First-principles data

Ge2SiN4 [P21/m], (010) surface, 7.6 Å film by HSE06@PBE -> calculated E_gap 2.27 eV
rhombohedral Au₂MgPbSn₂ [No. 160] by GGA-PBEsol -> calculated E_gap 0.00 eV
triclinic ordered PdAs₀.₅P₁.₅ [No. 1] by HSE -> calculated E_gap 1.06 eV
orthorhombic ordered WS₁.₅Te₀.₅ [No. 31], nanosheet, 2 layers by HSE06@PBE -> calculated E_gap 1.20 eV